Computed values

* LiCd2Ge (space group F-43m, no. 216): r2SCAN magnetic moment 0.0 μB/atom
* Sc2B (space group R-3m, no. 166): LDA magnetic moment 0.0 μB/atom
* Na3VSeS3 (space group Cc): r2SCAN magnetic moment 0.0 μB/atom
* zinc-blende MgS: r2SCAN magnetic moment 0.0 μB/atom
* SrLaCdH (space group P4/nmm): rev-vdW-DF2 magnetic moment 0.0 μB/atom
* Mg2NiPtSb2 (space group P-4m2, no. 115): r2SCAN+rVV10 magnetic moment 0.0 μB/atom
* Mg2Sn(CN2)N2 (space group P-3m1, no. 164): r2SCAN magnetic moment 0.0 μB/atom
* Ti2NiB2 (space group Cmmm, no. 65): r2SCAN (remark: the magnetic order is undecided) magnetic moment 0.0 μB/atom
* LuHfW3Re (space group R3m): r2SCAN magnetic moment 0.0 μB/atom
* ThAs2 (space group Pnma, no. 62): r2SCAN magnetic moment 0.0 μB/atom
* Sc3Ir4In (space group Im-3m, no. 229): r2SCAN magnetic moment 0.0 μB/atom
* CoTe2 (space group Pnnm, no. 58): PBEsol magnetic moment 0.1 μB/atom
* ZrZn (space group Pm-3m): r2SCAN magnetic moment 0.0 μB/atom
* RbTaB6O12 (space group R-3c): r2SCAN magnetic moment 0.0 μB/atom
* Hg2As3Cl (space group C2/c, no. 15): r2SCAN+rVV10 magnetic moment 0.0 μB/atom
* TaSb (space group P-6m2, no. 187): r2SCAN+rVV10 magnetic moment 0.0 μB/atom
* L21 Cu2ZnAl: r2SCAN magnetic moment 0.0 μB/atom
* GeAs2Te4 (space group R-3m, no. 166): r2SCAN magnetic moment 0.0 μB/atom
* Sr2AuAs (space group Fm-3m, no. 225): r2SCAN magnetic moment 0.0 μB/atom
* TlNbO3 (space group R3m, no. 160): r2SCAN+rVV10 magnetic moment 0.0 μB/atom
* HfSbTe (space group Immm, no. 71): r2SCAN+D4 magnetic moment 0.0 μB/atom
* CaBeGa (space group P-6m2): PBEsol magnetic moment 0.0 μB/atom
* K3(CO3)F (space group R-3c, no. 167): r2SCAN magnetic moment 0.0 μB/atom
* Bi2GeTeSe3 (space group R3m, no. 160): r2SCAN+rVV10 magnetic moment 0.0 μB/atom